DFT (r2SCAN) run on In2 Ir2 Mg3 (No. 166) finished: magnetization M = 0.0 μ_B/atom
r²SCAN+rVV10 run on Nb2 Se3 (No. 11) finished: magnetization M = 0.0 μ_B/atom
DFT (r2SCAN) run on LaIr3B2 (P6/mmm) finished: magnetization M = 0.0 μ_B/atom
DFT (r2SCAN) run on Pd3 Zr7 (No. 186) finished: magnetization M = 0.0 μ_B/atom
HSE06+D3 run on La1 O1 Sn1 (No. 129) finished: magnetization M = 0.0 μ_B/atom
r²SCAN+U run on Co8AlB15O32 (P1) finished: magnetization M = 0.0 μ_B/atom
r²SCAN+rVV10 run on O5 P1 Sb1 (No. 15) finished: magnetization M = 0.0 μ_B/atom
DFT (r2SCAN) run on Ba4 Bi1 In1 O8 (No. 65) finished: magnetization M = 0.0 μ_B/atom
DFT (r2SCAN) run on Fe3Pt13 (Amm2) finished: magnetization M = 0.9 μ_B/atom
hybrid DFT (HSE06) run on Hf1 O48 Sn15 Sr16 (No. 87) finished: magnetization M = 0.0 μ_B/atom
DFT (r2SCAN) run on terbium trialuminide (TbAl3) (No. 166) (remark: 4f moments left out) finished: magnetization M = 0.0 μ_B/atom
DFT-PBEsol run on Ge3 Ti4 V1 (No. 162) finished: magnetization M = 0.0 μ_B/atom
DFT (r2SCAN) run on Al4 Ir2 Li3 (No. 164) finished: magnetization M = 0.0 μ_B/atom
DFT (r2SCAN) run on Ge1 Ni5 (No. 67) finished: magnetization M = 0.0 μ_B/atom
DFT (r2SCAN) run on calcium sulphate (CaSO4) (No. 141) finished: magnetization M = 0.0 μ_B/atom
DFT (r2SCAN) run on La6 O12 Te1 (No. 148) finished: magnetization M = 0.0 μ_B/atom
DFT (r2SCAN) run on La7 O48 Rb24 Sb16 Y1 (No. 164) finished: magnetization M = 0.0 μ_B/atom
r²SCANh run on orthorhombic zinc tin nitride (No. 33) finished: magnetization M = 0.0 μ_B/atom
r²SCANh run on Cd1 O32 Si8 Zn15 (No. 1) finished: magnetization M = 0.0 μ_B/atom
DFT (r2SCAN) run on Bi2 Fe1 Hf4 (No. 140) finished: magnetization M = 0.2 μ_B/atom
DFT (r2SCAN) run on Cu3 Ti1 Zn1 (No. 63) finished: magnetization M = 0.0 μ_B/atom
DFT (r2SCAN) run on barium tellurite (BaTeO3) (No. 11) finished: magnetization M = 0.0 μ_B/atom
DFT (r2SCAN) run on Al1 Au1 Zr1 (No. 186) finished: magnetization M = 0.0 μ_B/atom
r²SCAN+rVV10 run on Ga1 S2 Y3 (No. 63) finished: magnetization M = 0.0 μ_B/atom
hybrid DFT (HSE06) run on lanthanum gallium oxide (LaGaO3) (No. 74) finished: magnetization M = 0.0 μ_B/atom
DFT (r2SCAN) run on Cu2 Dy1 Si2 (No. 139) (remark: 4f moments left out) finished: magnetization M = 0.0 μ_B/atom
r²SCAN+U run on Na12Co4NbO4(CO3)4(PO4)3 (P1) finished: magnetization M = 0.0 μ_B/atom
hybrid DFT (HSE06) run on N6 Sr5 Ti2 (No. 15) finished: magnetization M = 0.0 μ_B/atom
DFT (r2SCAN) run on Ca1 N6 Ti4 (No. 63) finished: magnetization M = 0.0 μ_B/atom
r²SCAN+D4 run on ZnC4N2H14Cl4 (No. 14) finished: magnetization M = 0.0 μ_B/atom
DFT (r2SCAN) run on Ge3 O8 Si1 (No. 154) finished: magnetization M = 0.0 μ_B/atom
r²SCAN+rVV10 run on PmAgGa3 (I-4m2) (remark: 4f moments left out) finished: magnetization M = 0.0 μ_B/atom